SevenNet-l3i5 (machine-learned potential) run on Ti7Cr6 in R-3m finished: bulk elastic modulus = 165 GPa
GGA-PBEsol run on SrCaCuO2F2 in Cmcm finished: bulk elastic modulus = 106 GPa
PET-OMat-S (machine-learned potential) run on MnPd3Ni12 in P4/mmm finished: bulk elastic modulus = 183 GPa
PET-OMat-S (machine-learned potential) run on V2InGe in P4/mmm finished: bulk elastic modulus = 98 GPa
MACE-MPA-0 (machine-learned potential) run on SiAl2C in R-3m finished: bulk elastic modulus = 114 GPa
GGA-PBEsol run on ordered Ba0.5Sr0.5Zn in R3m finished: bulk elastic modulus = 17 GPa
HSE12 run on NbAlCo in P6_3/mmc (remark: doubtful: a missing or small moment may come from starting with too little spin, or none) finished: bulk elastic modulus = 203 GPa
HSE run on HfMo5 in Cmmm finished: bulk elastic modulus = 245 GPa
HSE run on Ti4PbSiN2 in P-6m2 finished: bulk elastic modulus = 171 GPa
MACE-MPA-0 (machine-learned potential) run on NiCu9 in Cm finished: bulk elastic modulus = 136 GPa
MACE-MPA-0 (machine-learned potential) run on Ca2HfTi3Ir4 in C222 finished: bulk elastic modulus = 111 GPa
GGA-PBEsol run on Hf2O in P-3m1 finished: bulk elastic modulus = 193 GPa
optPBE-vdW run on PbO (plumbous oxide) in Fm-3m finished: bulk elastic modulus = 88 GPa [observed: PbO (phase not stated): bulk modulus = 23.1 GPa]
r²SCAN run on HfIr in P4/mmm, on the lattice of NbIr finished: bulk elastic modulus = 306 GPa
HSE run on V4C2SnPb in P-6m2 finished: bulk elastic modulus = 140 GPa
MACE-MPA-0+D3(BJ) (machine-learned potential) run on HfMnIrGe in F-43m, using the TiMnIrGe cell parameters finished: bulk elastic modulus = 285 GPa